Task: estimate the r²SCAN+rVV10 result for BaAu2SiSe4 (I222) (at 300 K).
Answer: phononic part of the thermal conductivity for heat flow along the crystallographic a axis 1.6 W m⁻¹ K⁻¹, LTC along the b-axis 0.51 W m⁻¹ K⁻¹ and κ_L,c 1.1 W m⁻¹ K⁻¹

Q: What does DFT-r2SCAN give for Sr2AgF8 (Immm, No. 71) (T = 300 K)?
A: The phononic part of the thermal conductivity for heat flow along the crystallographic a axis is 1.7 W m⁻¹ K⁻¹, the LTC along the b-axis is 1.9 W m⁻¹ K⁻¹ and the κ_L,c is 1.4 W m⁻¹ K⁻¹.

Task: estimate the DFT-r2SCAN result for SrPdF4 (I4/mcm, No. 140) (T = 600 K).
Answer: phononic part of the thermal conductivity for heat flow along the crystallographic a axis 2.4 W m⁻¹ K⁻¹, LTC along the b-axis 2.4 W m⁻¹ K⁻¹ and κ_L,c 3.1 W m⁻¹ K⁻¹

Q: What does r²SCAN+rVV10 give for Ba2MgBi2 (Cmc21) (at 600 K)?
A: The phononic part of the thermal conductivity for heat flow along the crystallographic a axis is 1.0 W m⁻¹ K⁻¹, the LTC along the b-axis is 0.55 W m⁻¹ K⁻¹ and the κ_L,c is 0.67 W m⁻¹ K⁻¹.